Computed values

| formula | symmetry | method | result |
|---|---|---|---|
| GeSb2Se4 | R3m | r2SCAN+rVV10 | volume 25.9 Å³ per atom |
| Cu3O4Zr | #12 | r2SCAN+U with the gap of HSE06, with independent particles | 193 nm k value of the film 1.22; index of refraction of the film at 193 nm 1.96 |
| AgAlO2 | #33 | r2SCAN+rVV10 | ρ 5.50 g/cm^3; energy relative to competing phases 103 meV atom⁻¹; crystal binding energy relative to isolated atoms 5.27 eV atom⁻¹ |
| Sc2O | C2/c | GGA-PBEsol | modulus of rigidity 65 GPa; modulus of elasticity 163 GPa |